We ran RPBE on rescaled PBEsol geometries on a freestanding 1.4 nm thick membrane with (111) surface orientation, made of Ni in Fm-3m (7 atomic layers) and found that its density of states at the Fermi level is 1.81 states/(eV atom).

When In diffusion via vacancies in Ni3Si in Pm-3m (starting from In on Ni's site and a vacancy of Ni, whose lowest pair has In moved to Si's site) is calculated with PBEsol on r2SCAN geometries (remark: the same calculation in r2SCAN missed its lab check; an upper bound), the extrinsic diffusion activation energy (fixed vacancy concentration) is 0.74 eV.

We ran HISS on Au on Si's site next to interstitial Li in diamond cubic Si in Fd-3m (net spin 3 μB at charge +1 and 2 μB at charge 0) (remark: the spin is unsure) and found that its configuration coordinate displacement ΔQ for the +1/0 transition is 1.14 amu^½ Å and its largest single-atom relaxation between charge states +1 and 0 is 0.06 Å.

We ran PBEsol on an NbOI2-type monolayer of TiOBr2 (uniform polarization reversal at fixed lattice) (remark: not checked against measurements) and found that its polarization switching barrier is 74.49 meV per 8-atom cell.

We ran PBEsol on HSE06 geometries on Mn on Hf's site in HfSiO4 in I41/amd (charge +1, spin 2, about Cs symmetry, nucleus: Si with 4 O at 1.59 to 1.64 Å, 2.64 Å from the atom with the most spin) (remark: the ground state is unsure) and found that its Voronoi atomic spin population ρ is 0.004 electrons.

When the reaction Ni(dmap)* + H* → Ni* + Hdmap* on Ni/Si-terminated NiSi(010) (axes b < a < c) (Hdmap: 1-dimethylamino-2-propanol, dmap: 1-dimethylamino-2-propoxide) is calculated with rev-vdW-DF2 (remark: this method puts whole depositions too far uphill), the surface reaction energy ΔE, each adsorbate in its own cell is 1.52 eV.

When the dissociation of adsorbed SiH2Cl2 into adsorbed SiH2Cl and adsorbed Cl on the Si-terminated (10-12) surface of NbSi2 precovered with 9.1 Cl per nm² (1.53 nm² cell) is calculated with rev-vdW-DF2 (remark: this method missed its lab check on clean surfaces' barriers; the layer has a lower arrangement that the search missed; the surface itself rearranges; counts from the reactant's rearranged layer; the top may be too high, as its layer is in a higher form than the reactant's; the search may have missed a lower arrangement of the layer; may include a further rebuilding of the surface; only an estimate, as no saddle converged; it binds differently on the clean surface), the change in apparent activation energy relative to the clean surface, both measured from the gas phase is 2.13 eV.

When the reaction Al(CH3CH(CH2)CH3)2(Cp)* → Al(CH3CH(CH2)CH3)2* + (Cp)* on Al/Cu-terminated η2-CuAl(001) (axes b < c < a) is calculated with harmonic transition-state theory on optB88-vdW//rev-vdW-DF2 (remark: the same calculation in rev-vdW-DF2 missed its lab check on barriers; an adsorbate's ring lies on the surface, and has nearly left its metal), the log10 of the forward rate coefficient in s⁻¹ at 200 °C is 10.6, the log10 of the forward rate coefficient in s⁻¹ at 300 °C is 11.3 and the log10 of the forward rate coefficient in s⁻¹ at 400 °C is 11.7.

We ran r2SCAN on Pt on C's site in C in Fd-3m (net spin 2 μB at charge 0 and 3 μB at charge -1, in a metastable form at charge 0) (remark: this method missed its lab check) and found that its E(0/-) - E_VBM is 3.22 eV and its E_CBM - E(0/-) is 1.14 eV.

We ran r2SCAN on crystalline silicon (Fd-3m) with 3.9×10²⁰ cm⁻³ of lead impurities occupying 0.781% of the lattice sites (periodic array of neutral dopants, at the undoped r2SCAN lattice) and found that its average linear lattice strain if the cell were allowed to relax is 0.191 % and its linear lattice strain per unit dopant concentration is 4.92 Å³.

We ran PBE0-D3(BJ) on r2SCAN+rVV10 geometries on the reaction Si-O + HCl → Si-Cl + H-O of one molecule with one Si-O bond in Si44O66 model of amorphous SiOₓ with x = 1.5 (at one 1.66 Å bond picked for a low transition state, with the attacked Si bonded to 2 O and 2 Si, and the leaving O to 2 Si at an angle of 145° to the bond) (remark: barely checked against measurements; the glass is a bond-switching model; probably about 0.2 eV too low, to judge by coupled cluster on molecules) and found that its relative TS energy ΔETS (w.r.t. the gas-phase reactant and guest-free glass) is 0.23 eV and its E_act with respect to the molecule's most favorable state next to the bond is 0.62 eV.

When the splitting of surface-bound SiCl4 into adsorbed SiCl3 and one chlorine adatom on the silicon-terminated (10-12) face of TaSi2 precovered with 6.5 iodine atoms per square nanometer (1.53 nm² cell) is calculated with rev-vdW-DF2 (remark: this method missed its lab check on clean surfaces' barriers; the barrier may be too high, as the path starts above the reactants' lowest state; the surface itself rearranges; the layer rearranges into a higher form than its reference, and a lower one may exist; the search may have missed a lower arrangement of the layer; DFT didn't follow the whole path), the apparent activation energy relative to the gas-phase reactant is 2.54 eV and the change in apparent activation energy relative to the clean surface, both measured from the gas phase is 2.46 eV.

We ran r2SCAN on r2SCAN+rVV10 geometries on one H2 molecule in a-CaMgSi2O6 (at one cell's bottleneck, in a ring of 4 Ca, 1 Mg, 1 Si and 6 O atoms, centred 1.93 Å from the nearest atom of the undisturbed glass, closest contact H to O 2.01 Å) (remark: not checked against measurements; a learned potential made the glass) and found that its activation energy of permeability (peak of the lowest-barrier path across the glass, gas-phase reference) is 0.90 eV and its diffusion energy barrier ΔE_diff (top of the easiest pathway through the glass, with the lowest-energy site as zero) is 0.83 eV.

We ran r2SCAN on an O atom (bonded to 2 Ga and 1 Zn; 3.96 Å from the defect) at an O vacancy (charge 0; the missing O was bonded to 2 Ga and 1 Zn; nearest metals Ga at 1.6 Å, Ga at 1.6 Å, Zn at 2.3 Å, Ga at 2.9 Å and Ga at 3.2 Å) in amorphous Ga-Zn mixed oxide with a molar Ga-to-Zn ratio of 5:1 (remark: such values missed their lab check; a learned potential made the glass) and found that its electric quadrupole coupling constant C_Q of the O-17 nucleus is 4.72 MHz and its asymmetry ηQ of the quadrupole coupling tensor is 0.23.

We ran r2SCAN+rVV10 with HSE06 band edges on Se on S's site in galena (PbS) in Fm-3m (in the growth that favours it most, with chemical potentials relative to the elements of 0 eV for Se and -0.01 eV for S) (remark: not checked against measurements) and found that its formation energy in the 0 charge state with the Fermi level at the valence band maximum is 0.05 eV and its formation energy (EF = Eg/2) is 0.05 eV.

We ran PBEsol on V_W-mediated Pd_W diffusion in W in Im-3m (path: the lowest for long-range travel) and found that its migration barrier Em is 1.70 eV.

We ran rev-vdW-DF2 on adsorbed MoO2Br2 reacting with adsorbed Si to give adsorbed MoO2Br plus adsorbed SiBr on the Si-terminated (110) surface of Mo3Si precovered with 8.9 Si per nm² (1.35 nm² cell) (remark: this method missed its lab check on clean surfaces' barriers; the surface itself rearranges; only an estimate, as no saddle converged) and found that its barrier height from the separately adsorbed reactants is 0.22 eV and its change in apparent activation energy relative to the clean surface, both measured from the gas phase is 0.28 eV.

We ran HSE06 ΔSCF on a Si atom (bonded to 4 O at 1.61 to 1.66 Å; 3.1 Å from the defect's centre; 2.0 Å into the amorphous SiO2 from the interface) at a Si dangling bond (backed by three C) (charge -1; 0.2 Å into the 4H-SiC from the interface) in a stack of SiO2/4H-SiC(1-100) stack (remark: atoms' shifts narrowly missed their lab check; one small model of the interface; the frozen core made Si's shifts 12% too large in test molecules) and found that its Si 2p binding energy shift with respect to the same atom without the defect is -0.79 eV.

When H2O2/HF oxidation of the Si-H bond in the SiGe cluster model SiH2(GeH3)-H, in water (3 further explicit waters, etchant at 1 mol/L, its parts already together, multistep oxidation) is calculated with PBE0-D3(BJ)/SMD//B3LYP-D4 (remark: this method missed its lab check), the Gibbs energy change ΔG for forming the prereaction complex from the separated reactants at 25 °C is 24.4 kJ/mol, the ΔG(separated reactants → TS1) for Si-O formation with 4 H transfers at 25 °C is 108.7 kJ/mol, the relative Gibbs energy of the intermediate adduct (25 °C, separated reactants taken as zero) is 101.2 kJ/mol, the Gibbs energy at 25 °C of the 2nd TS (forming bond H–O, breaking bonds Si–H and O–O) minus that of the separated reactants is 125.4 kJ/mol and the relative Gibbs energy of the post-reaction complex (25 °C, separated reactants as zero) is -396.5 kJ/mol.

When a surface Ga atom (bonded to 4 O, and to F of the adsorbate; 1.9 Å below the adsorbate-free surface's top heavy atom) beside reacted HF (split into F (on Ga) and H2O (with OH from the slab, with no bond to the surface)) on hydroxylated β-Ga2O3(010), with 5.8 terminal OH and 5.8 bridging OH per nm² (coverage 0.73 per nm²) is calculated with HSE06 ΔSCF on r2SCAN+rVV10 geometries (remark: its lab check passed, but had no case like this; other products may be lower), the ΔBE(Ga 2p3/2) vs. the substrate peak is 0.36 eV.

When an O atom (bonded to 4 Zn; 3.81 Å from the defect) at interstitial H (charge -1; as a hydroxyl; nearest metals In at 2.4 Å, Zn at 2.5 Å, Zn at 2.5 Å, In at 2.6 Å and Zn at 3.4 Å) in amorphous In-Zn mixed oxide with a molar In-to-Zn ratio of 1:2 is calculated with r2SCAN (remark: not checked against measurements; a learned potential made the glass; it may ionize in a larger cell; metals trap two of the electrons, and in HSE06 such forms are almost never as stable as charge +1; without the cell's charged background, about 0.2 eV higher per unit of positive charge; with the core hole its sign may differ), the initial-state O 1s core-level binding energy shift relative to the O average in the defect-free film is 0.26 eV and the initial-state chemical shift of the O 1s XPS binding energy from the same atom's defect-free value is 0.03 eV.

When Ta_3 cluster on the clean ZrN(100) surface (lowest form found, unreacted with the surface) is calculated with r2SCAN+rVV10 (remark: this method missed its lab check), the energy per atom to break the cluster up completely into isolated adatoms on the surface is 1.23 eV, the single-atom removal energy, referenced to an isolated adatom on the surface is 1.67 eV, the formation energy per atom relative to the bulk metal is 2.26 eV and the cohesive energy per atom of the adsorbed cluster, including its bonding to the surface, vs. free atoms (positive = bound) is 6.05 eV.

When a C atom (bonded to N and 4 Ti of the surface) of reacted CF (split into C (on N and Ti) and F (on Ti)) on TiN(100) (clean surface) (coverage 0.86 per nm²) is calculated with RPBE ΔSCF on r2SCAN+rVV10 geometries (remark: its lab check passed, but had no case like this; other products may be lower), the C 1s BE (vs. EF, one-point calibration to experiment) is 283.29 eV.

When an interstitial H atom complexed with the As vacancy in zinc-blende GaAs (net spin 0 μB at charge 0 and 1 μB at charge -1, in a metastable form at charge 0 and -1) is calculated with HSE06 (remark: one charge is never the lowest (negative U); from an extrapolated curve; such values missed their lab check), the E(q = -1, Req of q = 0) − E(q = -1, Req of q = -1) is 0.45 eV and the electron–phonon coupling strength (Huang–Rhys factor) in charge state -1, from the geometry of charge state 0 is 36.